Simulation summary

With PBEsol, we obtain for Co3Mo [P63/mmc] (on the lattice of Co3Ni) a net magnetic moment μ of 0.09 μB per atom.
With HSE12s, we obtain for tetragonal Hf$_2$Fe$_2$RhPdAl$_2$ [P$\bar{4}$m2] (remark: doubtful: the run may have ended in a false, metastable or unconverged electronic or spin state) a net magnetic moment μ of 0.12 μB per atom.
With HSE06, we obtain for tetragonal Fe$_5$Ir$_4$ [I4/mmm] (remark: not the ground state) a net magnetic moment μ of 1.78 μB per atom.
Calculations on rhombohedral cobalt sesquiselenide [R$\bar{3}$] with PBEsol yield a net magnetic moment μ of 0.13 μB per atom.